First-principles data

Compound; Space group; Case; Theory; Mass-weighted displacement ΔQ between the charge states (-2/-3) [amu^½ Å]; Largest displacement of an atom between the charge states (-2/-3) [Å]
monoclinic HfO2; P21/c; Ni_Hf defect, net magnetization 2 μB (q = -2), 1 μB (q = -3); DFT-r2SCAN; 7.95; 0.94